Simulation summary

Q: What does r²SCAN give for Sn on Si's site next to interstitial H in α-quartz SiO2 (P3221) (charge +1, C1 symmetry, local vibrational mode: the highest of 2, mainly a stretch of O-H) (remark: rough, as the stretch pulls hard on its neighbours)?
A: The harmonic vibrational frequency is 3316 cm-1, the harmonic wavenumber with deuterium substituted for the hydrogen atom of the defect is 2417 cm-1 and the harmonic vibrational frequency with ¹⁸O substituted for ¹⁶O at an O site 0.99 Å from the defect H atom is 3305 cm-1.

Q: What does GGA-PBEsol give for the band of the rock of CH3 bonded to Si (mixed with the bend of NH bonded to two Si; the 3rd highest in wavenumber of 3 such; 2 modes per cell) at the reacting site after the step N-H* + SiMe3Cl → N-SiMe3* + HCl on NH$_2$/NH-terminated β-Si$_3$N$_4$(0001) (6.0 NH$_2$ nm⁻², 6.0 NH nm⁻²) (1.5 nm² cell) (remark: such values missed their lab check in r2SCAN+rVV10; the product may have lower forms; less sure, as it couples to atoms that were held)?
A: The harmonic band position averaged over modes with intensities as weights is 656 cm-1.

Q: What does HSE06 at r2SCAN's lattice give for the Y$_\text{Al}$–C$_\text{Al}$ center in α-Al$_2$O$_3$ (R$\bar{3}$c) (charge +1, C1 symmetry, local vibrational mode: the 3rd highest of 3, mostly of atoms other than the defect's C) (remark: its lab check passed, but had no case like this)?
A: The harmonic vibrational frequency is 1089 cm-1.

Task: estimate the rev-vdW-DF2 result for the band of the twist of SiH2 bonded to Ge and Si (mixed with the rock of SiH3 bonded to Si; one mode per cell) at the reacting site after the step Si2H6(g) → Si2H5* + H* (at two bonded surface atoms (bare Ge and bare Ge)) on Si(110) surface with all other sites capped by H (1.3 nm² cell) (remark: the product may have lower forms).
Answer: harmonic frequency 676 cm-1

Q: What does PBEsol at r2SCAN's lattice give for the N$_\text{i}$–Sn$_\text{Hf}$ center in monoclinic HfO$_2$ (P2$_1$/c) (charge 0, at a 3-fold site of O, C1 symmetry, local vibrational mode: the only one, mainly a stretch of O-N) (remark: its lab check passed, but had no case like this)?
A: The harmonic vibrational frequency is 1174 cm-1.

Task: estimate the PBEsol at r2SCAN's lattice result for the H$_\text{i}$–P$_\text{C}$ center in 4H-SiC (P6$_3$mc) (4H polytype, charge 0, Cs symmetry, local vibrational mode: the highest of 3, mainly a stretch of Si-H).
Answer: harmonic vibrational frequency 1928 cm-1